Computed values

| crystal | symmetry | system | functional | remark | isotropic ⁹¹Zr hyperfine coupling a [MHz] |
|---|---|---|---|---|---|
| monoclinic zirconia | P21/c | Cl–vacancy defect pair (Cl_O–V_O), charge -2, spin 1/2, on the O site with 4 Zr at a mean 2.21 Å and the O site with 3 Zr at a mean 2.09 Å, about C1 symmetry, nucleus: Zr with 7 O at 2.06 to 2.25 Å, 3.44 Å from the atom with the most spin | PBEsol on HSE06 geometries | hardly checked against measurements for such a metal; much of the isotropic part may be the PAW potential's error; the isotropic part is numerically unsure by about 3 MHz; the orbital term is left out, and may be large; the isotropic part lacks core polarization | -4.92 |
| ordered Hf0.5Zr0.5O2 | Pc | N replacing O (N_O), polar orthorhombic phase, Hf and Zr in alternate (001) planes, charge +2, spin 1/2, on the O site with 2 Hf and 1 Zr at a mean 2.11 Å, about C1 symmetry, nucleus: Zr with 7 O at 2.02 to 2.45 Å, 3.25 Å from the atom with the most spin | HSE06 | the isotropic part is numerically unsure by about 3 MHz; the isotropic part lacks core polarization | -13.3 |